DFT (r2SCAN) predicts that a Zn atom (bonded to 5 O at 1.97 to 2.29 Å) in amorphous InGaZnO4 (defect-free quenched configuration #3) (remark: such values missed their lab check; a learned potential made the glass) has a ⁶⁷Zn quadrupolar coupling constant C_Q of -14.5 MHz and a ηQ of 0.57.
LAK on r2SCAN geometries gives a Zn atom (bonded to 3 O; 3.07 Å from the defect) at an O vacancy (charge +2; the missing O was bonded to 1 In and 2 Ga; nearest metals In at 2.2 Å, Ga at 3.0 Å, Ga at 3.0 Å, Zn at 3.1 Å and Ga at 3.4 Å) in amorphous In-Ga-Zn oxide (In:Ga:Zn = 1:1:2) (remark: such values missed their lab check; a learned potential made the glass) a ⁶⁷Zn quadrupolar coupling constant C_Q of 54.0 MHz.
DFT (r2SCAN) predicts that a Zn atom (bonded to 4 O; 3.91 Å from the defect) at interstitial H (charge -1; as H on metal; nearest metals In at 1.9 Å, In at 1.9 Å, In at 3.1 Å, Zn at 3.1 Å and Zn at 3.2 Å) in amorphous indium zinc oxide with an atomic In:Zn ratio of 1:2 (remark: such values missed their lab check; a learned potential made the glass; usually not the lowest form at this charge) has a ⁶⁷Zn quadrupolar coupling constant C_Q of -16.3 MHz and a ηQ of 0.68.
DFT (r2SCAN) gives a Zn atom (bonded to 5 O; 3.72 Å from the defect) at an O vacancy holding two H (charge 0; as two H on metals; the missing O was bonded to 1 Ga and 3 Zn; nearest metals Ga at 1.9 Å, Zn at 2.0 Å, Zn at 2.0 Å, Zn at 2.3 Å and Ga at 3.4 Å) in a-InGaZnO (In:Ga:Zn = 1:3:6) (remark: such values missed their lab check; a learned potential made the glass) a ⁶⁷Zn quadrupolar coupling constant C_Q of 11.7 MHz and a ηQ of 0.64.
HSE06 on r2SCAN geometries gives a Zn atom (bonded to 4 O at 1.92 to 2.00 Å) in amorphous indium zinc oxide with an atomic In:Zn ratio of 5:1 (defect-free quenched configuration #2) (remark: such values missed their lab check; a learned potential made the glass) a ⁶⁷Zn quadrupolar coupling constant C_Q of -22.0 MHz.
HSE06 on r2SCAN geometries gives a Zn atom (bonded to 4 O; 2.19 Å from the defect) at interstitial H (charge -1; as a hydroxyl; nearest metals Zn at 2.2 Å, In at 2.4 Å, In at 2.6 Å, Ga at 2.7 Å and Zn at 3.2 Å) in amorphous In-Ga-Zn oxide (In:Ga:Zn = 4:1:1) (remark: such values missed their lab check; a learned potential made the glass; the structure isn't a minimum in HSE06; metals trap two of the electrons, and in HSE06 such forms are almost never as stable as charge +1; includes a lasting rearrangement of the glass) a ⁶⁷Zn quadrupolar coupling constant C_Q of 26.9 MHz.
LAK on r2SCAN geometries predicts that a Zn atom (bonded to 4 O; 3.81 Å from the defect) at an O vacancy holding one H (charge +1; as H on metal; the missing O was bonded to 1 In and 3 Zn; nearest metals Zn at 1.9 Å, In at 2.1 Å, Zn at 2.3 Å, Zn at 2.8 Å and Zn at 3.2 Å) in amorphous indium zinc oxide with an atomic In:Zn ratio of 1:3 (remark: such values missed their lab check; a learned potential made the glass) has a ⁶⁷Zn quadrupolar coupling constant C_Q of 52.1 MHz.
HSE06 on r2SCAN geometries predicts that a Zn atom (neighbours O at 1.93, 1.96, 1.99 and 2.08 Å; nearest metal Ga at 2.87 Å; 2.43 Å from the defect) at interstitial H (charge +1; as a hydroxyl; nearest metals Zn at 2.4 Å, In at 2.6 Å, In at 2.7 Å, Zn at 2.8 Å and Ga at 2.9 Å) in amorphous In-Ga-Zn oxide (In:Ga:Zn = 2:2:1) (remark: such values missed their lab check; a learned potential made the glass) has a ⁶⁷Zn quadrupolar coupling constant C_Q of 19.8 MHz and a ηQ of 0.64.
DFT (r2SCAN) gives a Zn atom (neighbours O at 2.01, 2.01, 2.03 and 2.05 Å; H at 1.78 Å; nearest metal Zn at 2.72 Å; 1.78 Å from the defect) at interstitial H (charge -1; as H on metal; nearest metals Zn at 1.8 Å, In at 1.9 Å, Zn at 2.0 Å, Zn at 3.0 Å and In at 3.1 Å) in amorphous indium zinc oxide with an atomic In:Zn ratio of 1:1 (remark: such values missed their lab check; a learned potential made the glass; it may ionize in a larger cell; usually not the lowest form at this charge) a ⁶⁷Zn quadrupolar coupling constant C_Q of 15.9 MHz and a ηQ of 0.26.
HSE06 on r2SCAN geometries gives a Zn atom (bonded to 4 O at 1.93 to 2.04 Å) in amorphous In-Zn oxide (In:Zn = 1:5) (defect-free, quenched sample 2) (remark: such values missed their lab check; a learned potential made the glass) a ⁶⁷Zn quadrupolar coupling constant C_Q of -16.2 MHz.
HSE06 on r2SCAN geometries gives a Zn atom (bonded to 3 O; to 4 O without the defect; 2.55 Å from the defect) at an O vacancy holding one H (charge +1; as H on metal; the missing O was bonded to 2 In and 2 Zn; nearest metals In at 2.1 Å, In at 2.3 Å, Zn at 2.5 Å, Zn at 3.1 Å and In at 3.7 Å) in a-InGaZnO (In:Ga:Zn = 2:1:2) (remark: such values missed their lab check; a learned potential made the glass; the sign means little, as η is near 1) a ⁶⁷Zn quadrupolar coupling constant C_Q of -45.6 MHz.
HSE06 on r2SCAN geometries predicts that a Zn atom (bonded to 5 O at 1.99 to 2.47 Å) in a-InGaZnO (In:Ga:Zn = 2:1:1) (defect-free quenched configuration #6) (remark: such values missed their lab check; a learned potential made the glass) has a ⁶⁷Zn quadrupolar coupling constant C_Q of -7.1 MHz.